First-principles data

HSE06 gives Sc₃Y₅As₇P in #160 an E_mix (ref. Y₅Sc₃As₈ and Y₅Sc₃P₈, both R3̄m) of 4.850 meV atom⁻¹.